Simulation summary

Q: What does HSE12s+SOC give for Ru2Ni2Sr2Si3Ge [C2, No. 5] (+1.5% biaxial strain in the (001) plane, other dimensions held)?
A: The mean density of states in a window of roughly ±0.2 eV centred on EF is 0.245 states/eV per atom, the strain energy is 5.012 meV per atom and the mean biaxial stress (tension positive) is 2.927 GPa.

Task: estimate the HISS result for Pd2Pt4Mg2B [I4/mmm, No. 139].
Answer: mean density of states in a window of roughly ±0.2 eV centred on EF 0.215 states/eV per atom

Task: estimate the HSE12s result for Al5Cu [P-3m1, No. 164] (on the lattice of AgAl5).
Answer: mean density of states in a window of roughly ±0.2 eV centred on EF 0.365 states/eV per atom

Task: estimate the r²SCAN result for ordered Sn0.25Si0.75 [P-6m2, No. 187] (-0.5% uniaxial strain along [0001]).
Answer: mean density of states in a window of roughly ±0.2 eV centred on EF 0.094 states/eV per atom, strain energy 0.341 meV per atom and σ_uniaxial (tensile > 0) -0.890 GPa